{"formula": "reaction Mo((CH3)3CN)2(C2H5)Cl* → Mo((CH3)3CN)2(C2H4)Cl* + H* on Mo(110)", "xc": "optB88-vdW//rev-vdW-DF2", "remark": "this method puts whole depositions too far uphill; a bond is so stretched that an adsorbate may be little more than its pieces", "surface reaction energy ΔE, each adsorbate in its own cell [eV]": -0.59}
{"formula": "bare monoclinic HfO2(-111)", "case": "C atom (in C9H24HfN3; bonded to 3 H and C; C-C 1.52 Å) of the adsorbed product of the step Hf(NEtMe)4 → Hf(NEtMe)3* + NEtMe*, coverage 0.76 per nm²", "xc": "PBEsol ΔSCF on r2SCAN+rVV10 geometries", "remark": "its lab check passed, but had no case like this; the product may have lower forms", "C 1s BE (vs. E_vac of the adsorbate-free surface, one-point calibration to experiment) [eV]": 290.12}
{"formula": "Al(CH3)2ClI* dissociation to Al(CH3)2I* + Cl* on the (110) face of the γ phase of TiAl, Al-terminated", "xc": "rev-vdW-DF2", "remark": "a lower path, on which other bonds change too, may exist; a reactant or product has no intact minimum; further bonds break past the saddle", "Al–Cl distance in the transition state, breaking bond [Å]": 3.26, "magnitude of the imaginary frequency at the transition state in the rigid-slab approximation [cm-1]": 33, "Q_ads^TS (Bader, net) [e]": -0.91, "ZPE correction to Ea,fwd [eV]": -0.02}
{"formula": "C15 CuBe2", "case": "r²SCAN geometry", "xc": "PBEsol + Boltzmann transport with a constant mean free path", "remark": "not checked against measurements", "transverse ordinary magnetoresistance Δρ/ρ0 (three-axis mean, B × mean free path = 100 T·nm) [%]": 1.3, "transverse ordinary magnetoresistance Δρ/ρ0 (three-axis mean, B × mean free path = 1000 T·nm) [%]": 37, "orbital LMR at B × MFP = 100 T nm (mean of three axes) [%]": 0.61, "orbital LMR at B × MFP = 1000 T nm (mean of three axes) [%]": 10}
{"formula": "Mg-doped wurtzite ZnO with Mg on 16.7% of cation sites", "case": "(0001) film, equibiaxial strain -3%, one SQS realization (Zn40Mg8O48), single polarization domain", "xc": "r2SCAN+rVV10", "remark": "not checked against measurements", "e33 [C m⁻²]": 1.01, "e31 [C m⁻²]": -0.82, "e15 [C m⁻²]": -0.65, "effective piezoelectric stress coefficient e31,f of a clamped film [C m⁻²]": -1.27}
{"formula": "reaction Nb(N(CH3)2)2* + H* → Nb(N(CH3)2)* + HN(CH3)2* on Si-terminated NbSi2(10-12)", "xc": "harmonic transition-state theory on r2SCAN+rVV10//rev-vdW-DF2", "remark": "the same calculation in rev-vdW-DF2 missed its lab check on barriers", "log10 of the forward rate constant in s⁻¹ at 200 °C, per site at unit coverages": 0.2, "log10 of the forward rate constant in s⁻¹ at 300 °C, per site at unit coverages": 2.8, "log10 of the forward rate constant in s⁻¹ at 400 °C, per site at unit coverages": 4.7, "lg(k_rev/s⁻¹) at 300 °C, site-normalised, unit coverages": 5.8}
{"formula": "clean Co(0001)", "case": "ordered monolayer of the carboxylic acid C12H24O2 (R-COOH → RCOO* + ½ H2, R = undecyl), grafting density 4.76 molecules/nm², 1 per simulation cell", "xc": "BEEF-vdW on rev-vdW-DF2 geometries", "remark": "not checked against measurements", "SAM formation energy per molecule vs the unfunctionalized surface and gas-phase precursor (negative if exothermic) [eV]": -1.48, "work function of the bare surface [eV]": 5.14}
{"formula": "gaseous dmae⁺", "case": "singlet, rearranged, cation of: 2-dimethylaminoethoxyl radical", "xc": "ωB97X-D3(BJ)", "minimum C-H distance [Å]": 1.093, "minimum C-N distance [Å]": 1.273, "shortest C-C distance [Å]": 1.524, "minimum C-O distance [Å]": 1.413}
{"formula": "a-InGaZnO (In:Ga:Zn = 5:1:3)", "case": "O atom (bonded to 2 In and 2 Zn; 3.17 Å from the defect) at interstitial H (charge -1; as H on metal; nearest metals Zn at 1.7 Å, In at 1.9 Å, In at 2.9 Å, Zn at 3.1 Å and In at 3.5 Å)", "xc": "r²SCAN", "remark": "not checked against measurements; a learned potential made the glass; usually not the lowest form at this charge; includes a lasting rearrangement of the glass; without the cell's charged background, about 0.2 eV higher per unit of positive charge; with the core hole its sign may differ", "O 1s binding energy shift without final-state effects, relative to the O average in the defect-free film [eV]": -0.05, "initial-state oxygen 1s core-electron binding energy minus that of the same atom without the defect [eV]": 0.26}
{"formula": "CHNCH(a) → HCN(a) + CH(a) at the Si-terminated CoSi2(111) surface", "xc": "r2SCAN+rVV10//rev-vdW-DF2", "remark": "the same calculation in rev-vdW-DF2 missed its lab check", "energy barrier for the surface reaction from the adsorbed initial state [eV]": 1.06}
{"formula": "the gas-phase insertion Pt(MeCp)(CH3)3 + SiCl2 → Pt(SiCl2CH3)(MeCp)(CH3)2", "xc": "ωB97M-V//ωB97X-D3(BJ)", "remark": "this method missed its lab check on transition metals' reaction enthalpies", "reaction enthalpy ΔHr (298 K) [kJ/mol]": -294.7, "ΔG of reaction at 100 °C and 1 bar [kJ/mol]": -222.5, "ΔG of reaction at 200 °C and 1 bar [kJ/mol]": -203.0, "ΔG of reaction at 300 °C and 1 bar [kJ/mol]": -183.7, "ΔG of reaction at 400 °C and 1 bar [kJ/mol]": -164.5}
{"formula": "transition state of the gas-phase reaction Hf(CH3)2Cp2 + Si(NH2)4 → Hf(NHSi(NH2)3)(CH3)Cp2 + CH4", "case": "singlet path; second reactant: a molecular model of an amino group; surface modeled: silicon nitride", "xc": "ωB97X-D3(BJ)", "interatomic distance R(H-C) of the incipient bond [Å]": 1.42, "Mayer bond order of the forming H-C bond": 0.45}
{"formula": "molecular O2 interstitial defect in a-Ga2O3", "case": "site by a void, relaxed structure for q = 0: triplet O2, zero metal coordination on each O", "xc": "HSE06", "remark": "a learned potential made the glass; not checked against measurements, and a related check on crystals missed; one site in one model", "effective correlation energy U [eV]": -0.11}
{"formula": "clean Ru(0001)", "case": "Si atom (bonded to H and 3 N) of intact adsorbed SiH(NMe2)3, surface coverage 0.99 nm⁻²", "xc": "r2SCAN ΔSCF on r2SCAN+rVV10 geometries", "remark": "its lab check passed, but had no case like this; at best metastable, as a reacted form is lower", "BE(Si 2p3/2) relative to the Fermi edge with single-line experimental calibration [eV]": 102.18}
{"formula": "diamond-cubic Ge", "sg": "Fd-3m", "case": "S migration by the interstitial mechanism, path: the lowest for long-range travel, charge 0", "xc": "r²SCAN", "remark": "this method missed its lab check", "diffusion barrier at -1.5% volume change under isotropic (hydrostatic) strain [eV]": 1.351, "diffusion barrier at +1.5% volume change under isotropic (hydrostatic) strain [eV]": 1.282, "migration energy at -2% biaxial strain in the (001) plane for the most favorable orientation [eV]": 1.206, "lowest migration barrier over all orientations with uniaxial stress along [110] giving -1% strain [eV]": 1.341, "lowest migration barrier over all orientations with uniaxial stress along [110] giving +1% strain [eV]": 1.319}
{"formula": "BN (boron nitride)", "sg": "No. 216", "case": "Si substituting for N, defect charge +2, spin moment 3 μB, concentration 1·10²⁰ cm⁻³, neglecting scattering by free electrons and holes", "xc": "HSE06 (partly with r2SCAN force constants) + T-matrix and Boltzmann transport", "remark": "the same calculation in r2SCAN missed its lab check on dopants that give free carriers; the defect's scattering is probably a little low; leaves out scattering by the defect's spin or reorientation; from a small supercell, whose images affect the defect strongly", "defect contribution to the mean phonon scattering rate at 3 THz [ns⁻¹]": 0.14, "defect contribution to the mean phonon scattering rate at 4 THz [ns⁻¹]": 0.48, "defect contribution to the mean phonon scattering rate at 6 THz [ns⁻¹]": 3.3, "defect contribution to the mean phonon scattering rate at 8 THz [ns⁻¹]": 32, "defect contribution to the mean phonon scattering rate at 12 THz [ns⁻¹]": 100, "defect contribution to the mean phonon scattering rate at 16 THz [ns⁻¹]": 150}
{"formula": "cleavage of the GaCl2–OCH2CF3 bond in gas-phase GaCl2(OCH2CF3)", "xc": "r2SCAN-D4//ωB97X-D3(BJ)", "remark": "not checked against measurements", "energy required to break the bond at T = 0 K [eV]": 3.57}
{"formula": "an isolated pair of neutral Kr and Ag atoms", "case": "lowest electronic state found, classical scattering by the repulsive part of the potential, Ag striking Kr at rest, by laboratory energy", "xc": "scalar-relativistic r2SCAN", "remark": "not checked against measurements", "nuclear stopping cross section at 229 eV [eV Å²]": 534, "nuclear stopping cross section at 686 eV [eV Å²]": 1030, "nuclear stopping cross section at 2287 eV [eV Å²]": 1930, "nuclear stopping cross section at 6862 eV [eV Å²]": 3020}
{"formula": "H at the Σ7 (321)[-111] symmetric tilt grain boundary in fcc Rh", "case": "interstitial, 3.7 solute atoms per nm²", "xc": "PBEsol + Landauer transport", "remark": "the same calculation in r2SCAN missed its lab check on pure metals' clean boundaries; may not be converged", "solute contribution to the specific grain boundary resistance [fΩ m²]": -0.014, "ASR (area-specific resistance) [fΩ m²]": 0.492, "⟨R⟩, average electron reflection probability [%]": 53.0, "specific Landauer conductance (per unit area) [×10¹⁵ S/m²]": 1.077}
{"formula": "B-doped wurtzite GaN with B on 16.7% of cation sites", "case": "Ga40B8N48 SQS (one configuration), (0001) film strained biaxially by +1%, homogeneous +P to -P or reverse switching through the layered hexagonal structure", "xc": "r²SCAN", "spontaneous polarization Ps (half the switched charge along c) [μC cm⁻²]": 138.3}
{"formula": "C segregated at the Σ9 (114)[1-10] symmetric tilt grain boundary in fcc Ir", "case": "one solute per 1.25 nm² of boundary area", "xc": "r²SCAN", "remark": "not checked against measurements; the parted cell's thin grains changed as it relaxed", "interstitial free-surface segregation energy relative to bulk Ir, solute left where the cleavage places it (negative when bound) [eV]": -2.60}
{"formula": "cubic BAs", "sg": "F-43m", "case": "P on B's site, neutral, 1e20 defects/cm³", "xc": "PBEsol (partly with r2SCAN force constants) + T-matrix and Boltzmann transport", "remark": "the same calculation in r2SCAN missed its lab check; rough, as its electronic state depends on the k-points; the force constants are rough", "lattice thermal conductivity κL at 200 K [W/mK]": 122, "lattice thermal conductivity κL at 400 K [W/mK]": 91.4, "lattice thermal conductivity κL at 600 K [W/mK]": 76.5}
{"formula": "4H-SiC (P63mc) with a substitutional Sn concentration of 1.3×10²¹/cm³ (2.78% of Si lattice sites)", "case": "periodic array of neutral dopants, site beside 4 C (hexagonal), at the undoped r2SCAN lattice, site symmetry 3m", "xc": "r²SCAN", "remark": "not checked against measurements; another form is close in energy, and other methods may prefer it", "⟨dNN⟩ around Sn [Å]": 2.079, "minimum nearest-neighbor bond length d_min of Sn [Å]": 2.076, "maximum nearest-neighbor (NN) distance d_max of Sn [Å]": 2.090, "distance of Sn from the ideal lattice position [Å]": 0.01, "mean nearest-neighbour distance at the substitution site in the pristine host [Å]": 1.888, "mean linear strain ε_lin if the fixed-cell constraint were released [%]": 0.445}
{"formula": "Si", "sg": "Fd-3m", "case": "Ga on Si's site at the Lomer edge dislocation, Burgers vector 1/2⟨110⟩, line along ⟨110⟩, glide plane (001), core structure: 5/7 ring, one defect per 15.4 Å of line", "xc": "r²SCAN", "remark": "the crystal between the cell's cores is strongly sheared", "nearest-neighbour distance of Ga in the bulk, charge state -1 [Å]": 2.38, "Löwdin partial charge of Ga in the bulk for the -1 charge state [e]": -0.26}
{"formula": "AlN (aluminium nitride)", "case": "Ru interstitial defect, in the most stable geometry along its diffusion pathway", "xc": "r²SCAN", "remark": "a rival form or path lies close; not checked against measurements", "relaxation volume of the defect with charge +2, electron chemical potential at the VBM [Å3]": 11.8, "ΔV_rel (q = +2, EF = EC) [Å3]": 25.3}
{"formula": "alpha-quartz silicon(IV) oxide", "case": "Si vacancy, charge -3, spin 1/2, about C1 symmetry, nucleus: Si with 4 O at 1.57 to 1.66 Å, 3.75 Å from the atom with the most spin", "xc": "HSE06", "remark": "HSE06, which gave the structure, may spread the hole too far; the isotropic part lacks core polarization", "Fermi-contact hyperfine coupling a for silicon-29 [MHz]": -26.9, "b(²⁹Si) (A∥ = a + 2b) [MHz]": -4.52}
{"formula": "Ni2Si (dinickel silicide)", "sg": "No. 62", "case": "V_Si–F complex, F at a site neighboring 10 Ni", "xc": "RPBE on rescaled r2SCAN geometries", "remark": "not checked against measurements", "interstitial F–vacancy binding energy without zero-point correction (positive = attractive) [eV]": 1.87, "trapping energy of interstitial fluorine at the vacancy (positive if trapping is favourable, including r2SCAN zero-point energy) [eV]": 1.91}
{"formula": "gas-phase reaction CH2CCHC(CH2)OH → CH2CCCCH2 + H2O", "xc": "r2SCAN+rVV10//PBE0-D3(BJ)", "remark": "the same calculation in ωB97M-V missed its lab check on main-group barriers", "Eyring activation enthalpy at 298 K (single step) [kJ/mol]": 304.1}
{"formula": "gas-phase reaction CH2CCHCCH → CH2CCCCH + H", "xc": "a collision-limit estimate on ωB97M-V//PBE0-D3(BJ) with Lindemann falloff", "remark": "not checked against measurements", "log10 of the upper-bound rate coefficient in s⁻¹ (300 °C, 100 Pa N2 buffer gas)": -15.5}
{"formula": "MoSi2 (moly disilicide)", "case": "surface step with line direction [1-11] on the (110) plane, C11b structure, unreconstructed, one layer high, from the vicinal (3 2 -1) surface with terraces 9.8 Å wide, third lowest-energy edge termination in PBEsol at midway chemical potentials, whose least coordinated atom is Mo with 5 neighbours, with 1 fewer Si atom per period than the crystal and its terraces would have", "xc": "LDA on rescaled PBEsol geometries", "remark": "the same calculation in r2SCAN+rVV10 missed its lab check", "step energy per repeat unit at the midpoint of the pure-element chemical potential limits [meV]": 1708, "step energy per unit length at chemical potentials midway between the pure-element limits [meV/Å]": 379.5, "formation energy per step period at the chemical potential of elemental molybdenum [meV]": 1272, "formation energy per step period at the chemical potential of elemental silicon [meV]": 2144}
{"formula": "nitrogen substituting for oxygen in amorphous indium gallium zinc oxide (In:Ga:Zn = 2:1:2)", "case": "O site originally coordinated by Zn (1.96 Å) and three In (2.10, 2.18, 2.33 Å), EF at the CBM, referenced to ½N2 and ½O2", "xc": "HSE06 (relaxed in HSE06)", "remark": "a learned potential made the glass; not checked against measurements, and a related check on crystals missed; one site in one model; may include the glass's own relaxation; includes a lasting rearrangement of the glass", "formation energy at charge +1 [eV]": 4.83}
{"formula": "gas-phase reaction [BiCl3]2 → 2 BiCl3", "xc": "PBE0-D3(BJ)", "remark": "not checked against measurements", "298 K dissociation enthalpy [kJ/mol]": 47.9, "entropy change of the reaction at 298 K and 1 bar [J/(mol K)]": 154}